Simulation summary

- In4Ga3P2As5 [R3m], neutral arsenic monovacancy (site 4 of 5), 42-atom supercell, referenced to the pure elements: r2SCAN+D4 (remark: doubtful: it includes the strain energy of another functional's geometry) E_form 2.60 eV
- IrCoNi2Al4 [I4mm], neutral aluminum-on-iridium antisite defect, 32-atom supercell, referenced to the pure elements: SCAN (remark: doubtful: it includes the strain energy of another functional's geometry) E_form 2.64 eV
- MgTiPd [P4/nmm], neutral titanium monovacancy, 54-atom supercell, referenced to the pure elements: AM05 (remark: doubtful: it includes the strain energy of another functional's geometry) E_form 3.46 eV
- 2H-vanadium diselenide [P63/mmc], neutral interstitial oxygen, supercell of 24 atoms, under vanadium-rich conditions: N12 (remark: doubtful: it includes the strain energy of another functional's geometry) E_form 2.44 eV
- SrCuSi3 [I4mm], neutral strontium monovacancy, 25-atom supercell, referenced to the pure elements: mBEEF (remark: doubtful: it includes the strain energy of another functional's geometry) E_form 3.01 eV
- Ga8Se3S5 [P3m1], neutral Se-on-S antisite (site 3 of 5), 48-atom cell, from the pure elements: r2SCAN+D3(BJ) E_form 0.29 eV
- Sc2PdAg [Fm-3m], neutral palladium monovacancy, 32-atom supercell, referenced to the pure elements: r2SCAN+SOC E_form 2.60 eV
- Mg3Y3PdCuAl [P3], neutral magnesium monovacancy, 27-atom supercell, referenced to the pure elements: DFT-HSE06 (remark: doubtful: it includes the strain energy of another functional's geometry) E_form 1.70 eV